Computed values

an NbOI2-type monolayer of TiOBr2, uniform polarization reversal at fixed lattice | r2SCAN+rVV10 (remark: not checked against measurements) | switching barrier 92.34 meV per 8-atom cell